Computed values

With PBE0@PBE, we obtain for Ba3PbF8 in Pm-3m a computed bandgap energy of 7.66 eV. With HSE06@PBE, we obtain for rutile SnO2 in P42/mnm (+1.5% shear strain between [100] and [001]) a computed lowest direct bandgap of 2.377 eV. As measured, unstrained SnO2 (tetragonal, P42/mnm) has a band gap of 3.6 eV. Calculations on an ultrathin sheet of VZrPTe2 with DFT (LDA) (remark: doubtful) yield an IP of 5.02 eV. Calculations on HfZr2O6 in I4/mmm with MACE-MPA-0 (machine-learned potential) yield a formation energy from the elements of -3.52 eV atom⁻¹. Calculations on TiSiO4 in Cc with DFT-PBE yield an average volume per atom of 21.3 Å³/atom. With DFT-PBEsol, we obtain for Sr3Ir2O7 in I4/mmm a DOS within ~0.4 eV of EF of 0.541 states/eV per atom. With WC, we obtain for TiVO4 in Pmn2_1 a net magnetic moment μ of 0.17 μB/atom. Calculations on Pb2GeSn in P3m1 with DFT-PBE (remark: without LO-TO splitting) yield a highest phonon wavenumber at q = 0 (without LO–TO splitting) of 177 cm⁻¹.